Calculated properties

With HSE06 hybrid DFT, we obtain for a (103̄)-oriented monoclinic SbAs₃Te₆ surface (P2₁/m) (terminated by Te over AsTe, Sb, a half layer of Te and 2 Te, from the bulk band edges) an electron affinity of 4.22 eV.
Calculations on the (010) surface of ZnNi4O5 (Immm) (ending in ZnNi4O5 over ZnNi4O5, from the bulk band edges) with HSE06 hybrid DFT yield an electron affinity of 1.76 eV.
With r2SCAN meta-GGA, we obtain for a (100)-oriented orthorhombic InP₄N₇ surface (Pmn2₁) (terminated by InN over P, from the bulk band edges) an electron affinity of 1.57 eV.
With r2SCAN meta-GGA, we obtain for the (01-12) surface of B6O (R-3m) (ending in B over 2 B, from the bulk band edges) an electron affinity of 3.75 eV.
Calculations on a (110)-oriented orthorhombic KNaGeO₃ surface (Pna2₁) (terminated by Na over KO, from the bulk band edges) with r2SCAN meta-GGA yield an electron affinity of 0.88 eV.
Calculations on a (221)-oriented cubic cesium germanium bromide surface (Pm3̄m) (terminated by GeBr₂ over CsBr, from the bulk band edges) with HSE06 hybrid DFT yield an electron affinity of 3.93 eV.
With HSE06 hybrid DFT, we obtain for a (010)-oriented orthorhombic MgVO₃ surface (Cmcm) (terminated by O over MgV, from the bulk band edges) an electron affinity of 3.19 eV.
Calculations on a (010)-oriented farringtonite magnesium phosphate surface (P2₁/c) (terminated by a half layer of Mg over O, from the bulk band edges) with HSE06 hybrid DFT yield an electron affinity of 0.55 eV.
With HSE06 hybrid DFT, we obtain for the (10-11) surface of Cs3In2Br9 (P63/mmc) (ending in Br (out of CsBr) over Cs (out of CsBr) and Cs2Br6, from the bulk band edges) an electron affinity of 3.49 eV.
Calculations on a (100)-oriented delta-yttrium disilicate surface (Pnma) (terminated by 2 O over Si, from the bulk band edges) with HSE06 hybrid DFT yield an electron affinity of 2.13 eV.
With r²SCAN+rVV10, we obtain for a (101̄4)-oriented rhombohedral MgZnSe₂ surface (R3m) (terminated by a half layer of MgZn over 2 Se, from the bulk band edges) an electron affinity of 3.77 eV.
Calculations on the (010) surface of Sc2Se3 (C2/m) (ending in ScSe2 over Sc2Se2, from the bulk band edges) with r2SCAN meta-GGA yield an electron affinity of 4.42 eV.